Simulation summary

Crystal & Method & Remark & Valence-band edge of the film above that of the substrate [eV] & Conduction-band edge of the film above that of the substrate [eV] \\
\hline
NdSF(001) [P4/nmm] deposited on Ge(100) [Fd-3m] & r2SCAN+rVV10 with HSE06 band edges & 4f levels left out & -2.47 & -1.09 \\
ThO2(111) [Fm-3m] deposited on YOF(0001) [R-3m] & r2SCAN+rVV10 with HSE06 band edges & - & -0.226 & -0.854 \\
Fd-3m Ge(100) on Pm-3m BaSnO3(110), fit 3 & r2SCAN+rVV10 with HSE06 band edges & - & 3.13 & 1.22 \\
Pbam Bi2Al4O9(010) on Pnnm OsSb2(010), fit 3 & r2SCAN+rVV10 with HSE06 band edges & - & -2.17 & 0.803 \\
ZnGeP2(110) [I-42d] deposited on Ga2AsP(100) [P-4m2] [zincblende (110)] & r2SCAN+rVV10 with HSE06 band edges & - & -0.217 & -0.109 \\
BaO2(001) [I4/mmm] deposited on ZnAl2O4(100) [Fd-3m] & r2SCAN+rVV10 with HSE06 band edges & - & 1.68 & -0.506 \\
P-3m1 MgI2(01-11) on R-3m NaErS2(10-14), fit 2 & r2SCAN+rVV10 with HSE06 band edges & 4f levels left out & 0.0206 & 1.02 \\
Al6Ge5(10-11) [R-3c] deposited on GaN(11-20) [P63mc] & r2SCAN+rVV10 with HSE06 band edges & - & 2.11 & -0.282 \\
Sb2S3(100) [Pnma] deposited on SiGe(110) [F-43m] & r2SCAN+rVV10 with HSE06 band edges & - & -1.28 & -0.499 \\
AlAsO4(01-12) [P3121] deposited on YAlO3(100) [Pnma] & r2SCAN+rVV10 with HSE06 band edges & - & -0.329 & -1.45 \\
Fd-3m MgIn2S4(100) on F-43m GaP(100) & r2SCAN+rVV10 with HSE06 band edges & - & -1.18 & -0.662 \\
KCl(100) [Fm-3m] deposited on ScNiBi(100) [F-43m] & r2SCAN+rVV10 with HSE06 band edges & - & -5.91 & 0.479 \\
Fm-3m LiF(100) on Fm-3m Li2S(111) & r2SCAN+rVV10 with HSE06 band edges & - & -4.61 & 2.92 \\
Ge(110) [Fd-3m] deposited on AlGaAs2(100) [P-4m2] [zincblende (110)] & r2SCAN+rVV10 with HSE06 band edges & - & 0.973 & -0.106 \\
F-43m GaP(100) on Fd-3m La2Sn2O7(100) & r2SCAN+rVV10 with HSE06 band edges & - & 2.82 & 0.591 \\
SnF4(001) [I4/mmm] deposited on Gd3BiO3(100) [C2/m] & r2SCAN+rVV10 with HSE06 band edges & 4f levels left out & -6.58 & -1.66 \\
HgF2(100) [Fm-3m] deposited on YN(100) [Fm-3m] & r2SCAN+rVV10 with HSE06 band edges & - & -2.03 & -0.608 \\
InP(111)B [F-43m] deposited on Na3As(0001) [P63/mmc] & r2SCAN+rVV10 with HSE06 band edges & - & -0.0641 & 0.601 \\
F-43m ScPtSb(110) on Pm-3m TlCl(110), fit 2 & r2SCAN+rVV10 with HSE06 band edges & - & 2.37 & 0.879 \\
P42/mnm ZnF2(110) on P-4m2 HgCdTe2(100) [zincblende (110)], fit 3 & r2SCAN+rVV10 with HSE06 band edges & - & -4.33 & 1.39 \\
CaHBr(001) [P4/nmm] deposited on CuGaSe2(101) [I-42d], fit 2 & r2SCAN+rVV10 with HSE06 band edges & - & -1.93 & 1.86 \\
Si2N2O(110) [Cmc21] deposited on Cu3VS4(110) [P-43m] & r2SCAN+rVV10 with HSE06 band edges & - & -1.41 & 3.24 \\
CaNb2O4(100) [Pbcm] deposited on AlAs(110) [F-43m] & r2SCAN+rVV10 with HSE06 band edges & - & 1.14 & 1.25 \\
HfO2(110) [Fm-3m] deposited on BaSnO3(110) [Pm-3m] & r2SCAN+rVV10 with HSE06 band edges & - & 0.717 & 3.56 \\